Crystal & Space group & Case & Method & Formation energy E_f [eV] \\
\hline
cubic Sc6Al2CN & Fm-3m & neutral point defect V_Al, 40-atom host supercell, chemical potentials taken from the elemental phases & DFT (PBEsol) & 4.01 \\